Computed values

Ba3RuO7 (No. 127), (001) surface plane, outermost layer a half-occupied layer of O, subsurface BaRuO2 by r²SCAN => electron work function 5.6 eV